First-principles data

crystal  symmetry  system  method  remark  result
zirconium disilicide (ZrSi2)  #63  Si-site Sc, most favorable crystallographically distinct site, rich conditions limited only by the pure elements or spontaneous vacancies, no other intermetallics or compounds included  RPBE on r2SCAN geometries  not checked against measurements  dissolution energy of Sc from bulk Sc (Zr-rich) -0.02 eV; dissolution energy of Sc from bulk Sc (Si-rich) 0.81 eV
tantalum nitride (Ta4N5)  #87  Ta-site Mo  r²SCAN  not checked against measurements  defect formation energy of dissolved Mo, chemical potentials fixed by bulk Mo and bulk Ta 1.71 eV
amorphous La2O3 with one added Bi atom  -  charge state q = +3, electron chemical potential at midgap, average over the cells' most stable sites  r2SCAN+rVV10 on r2SCAN geometries  not checked against measurements; a learned potential made the glass; the glass settled further in some cells  formation energy in the Bi-rich limit (bulk Bi reference) 0.17 eV; E_sol vs. isolated Bi atom -2.37 eV
dimolybdenum carbide (Mo2C)  #60  C-site Fe, rich limits from the elemental reference phases or the onset of spontaneous vacancy formation, neglecting secondary compound phases  r²SCAN  not checked against measurements  dissolution energy of Fe from bulk Fe (Mo-rich) 3.90 eV; dissolution energy of Fe from bulk Fe (C-rich) 4.40 eV
niobium disilicide (NbSi2)  #180  Nb-site W, rich limits from the elemental reference phases or the onset of spontaneous vacancy formation, neglecting secondary compound phases  optB86b-vdW on r2SCAN geometries  not checked against measurements  dissolution energy of W from bulk W (Nb-rich) 0.84 eV; dissolution energy of W from bulk W (Si-rich) -0.76 eV
OsAl  Pm-3m  Na on Os's site  r²SCAN  not checked against measurements  defect formation energy of dissolved Na, chemical potentials fixed by bulk Na and bulk Os 2.26 eV
zirconium nitride (ZrN)  #225  Zr-site La  RPBE on r2SCAN geometries  not checked against measurements  defect formation energy of dissolved La, chemical potentials fixed by bulk La and bulk Zr 1.91 eV
palladium silicide (Pd2Si)  #189  Si-site Na, most stable of the symmetry-inequivalent sites  PBEsol on r2SCAN geometries  not checked against measurements  defect formation energy of dissolved Na, chemical potentials fixed by bulk Na and bulk Si 2.42 eV